Crystal  Symmetry  Case  Method  Result
Ge2Pt7Sn  I4/mmm  -  r2SCAN  ε″ (interband, 3 eV) 14; ε″ (interband, 5 eV) 7.4
C4Cd3O12Pb  R32  -  r2SCAN shifted to the HSE06 gap  long-wavelength limit of the optical refractive index n∞ 1.78; high-frequency dielectric constant ε∞ 3.18; index of refraction n for 589 nm light 1.81; long-wavelength birefringence 0.186; birefringence at 589 nm 0.200; V-number 41
Sr2Ag3In4Al  P-4m2  -  r2SCAN  mean atoms-in-molecules (AIM) basin volume for Sr 21.0 Å³; mean atoms-in-molecules (AIM) basin volume for Ag 26.5 Å³; mean atoms-in-molecules (AIM) basin volume for In 27.8 Å³; mean atoms-in-molecules (AIM) basin volume for Al 19.4 Å³
HfNb2Re3  P4/mmm  -  r2SCAN  ε′(633 nm) 7.5; imaginary part of the dielectric function at 633 nm 29
BNaO8S2  P2/c  -  r2SCAN + spin-orbit coupling  spin splitting of the valence band 0.00 meV; linear spin-splitting coefficient for holes 0.00 eV Å; spin splitting ΔCB 0.00 meV; linear spin-splitting coefficient of the conduction band 0.00 eV Å
B6Dy2Ni3  Cmmm  -  r2SCAN  mean atomic volume 10.4 Å^3/atom
Ag2BaS2Se2Si  C2  -  r2SCAN+rVV10  pressure coefficient of the band gap dE_g/dP -38.2 meV/GPa; calculated band-gap deformation potential dE_g/d ln V 1.59 eV; calculated dE_g^dir/d ln V 1.98 eV; bulk modulus of elasticity 41.7 GPa
Sc4Y  I4/mmm  -  r2SCAN  orbital-resolved DOS at EF for Y 4d (eV⁻¹ per Y atom) 1.21; orbital-resolved DOS at EF for Sc 3d (eV⁻¹ per Sc atom) 0.81
Au3Ca2Ga4  Cmce  -  r2SCAN  hyperbolic bandwidth 0.00 eV; mean imaginary dielectric constant ε₂ due to interband transitions at wavelengths of 800 to 2500 nm 57
Rh2Al8Ge  C2/m  -  r2SCAN  density of electronic states at εF 0.25 per eV per atom
β-sodium bisulfate  -  -  r2SCAN shifted to the HSE06 gap  optical absorption edge at 1 μm⁻¹ (direct transitions only) 8.78 eV; calculated absorption edge offset above Eg 1.13 eV; optical absorption edge at 10 μm⁻¹ (direct transitions only) 9.68 eV; linear absorption coefficient (direct transitions, 589 nm) 0.00 per μm; ideal PCE at 0.5 μm absorber thickness (direct transitions only) 0.0 %
GaMg3Pd  Pmmn  -  r2SCAN  bare Drude plasma energy 6.16 eV; smallest principal Drude plasma energy ħω_p 5.86 eV; lowest-energy plasmon 12.14 eV; plasmonic FOM (−Re ε/Im ε) at 633 nm 0.67; solar energy absorption of an opaque layer 28 %; visible light transmittance of a 10 nm film 20 %
Fe2P2Sr  I4/mmm  -  r2SCAN  mean atoms-in-molecules (AIM) basin volume for Sr 18.5 Å³; mean atoms-in-molecules (AIM) basin volume for Fe 11.9 Å³; mean atoms-in-molecules (AIM) basin volume for P 23.1 Å³
IrMgPtSc  P4mm  -  r2SCAN  11 component of the elastic stiffness tensor in Voigt notation 227 GPa; 12 component of the elastic stiffness tensor in Voigt notation 128 GPa; 13 component of the elastic stiffness tensor in Voigt notation 108 GPa; 33 component of the elastic stiffness tensor in Voigt notation 254 GPa; 44 component of the elastic stiffness tensor in Voigt notation 79.1 GPa; 66 component of the elastic stiffness tensor in Voigt notation 97.5 GPa
Al4Ca2IrPd  Amm2  -  r2SCAN  iridium 5d occupation number per atom 8.4; occupied Ir 5d band centre relative to EF -2.89 eV; palladium 4d occupation number per atom 9.4; occupied Pd 4d band centre relative to EF -3.94 eV; aluminum 3p occupation number per atom 2.4; occupied Al 3p band centre relative to EF -2.83 eV
Hf4InMn  C2/c  -  r2SCAN  N(EF) with SOC 0.85 per eV per atom
RuTa2W  Fm-3m  -  r2SCAN  bulk modulus B0 268 GPa
In3Mg2Ni3  P63/mcm  -  r2SCAN  wavelength of the reflectance dip 530 nm; minimum reflectance of the dip 53 %
Li2MnScSe4  P2/m  -  r2SCAN  magnetic moment on the manganese atom 3.99 Bohr magnetons
Ba2NpRb3Se6  C2/m  -  r2SCAN+rVV10  modulus of the Np atomic spin moment with SO coupling 2.43 Bohr magnetons
half-Heusler FeTeTi  -  57Fe nuclear gamma resonance (NGR) spectrum  r2SCAN  Fe Mössbauer shift δ (w.r.t. alpha-Fe) 0.21 mm/s; iron quadrupole splitting Δ 0.00 mm/s
CsPuSnF6  P1  -  r2SCAN  dNN(Sn–F) 2.11 Å; dNN(Pu–F) 2.24 Å; dNN(Cs–F) 2.87 Å
Eu3Ga5  Cmcm  -  r2SCAN  density of electronic states at εF 0.54 per eV per atom
GdPd3  Pm-3m  -  r2SCAN  volume scaling exponent of the magnetic moment 0.03; bulk modulus of elasticity 135 GPa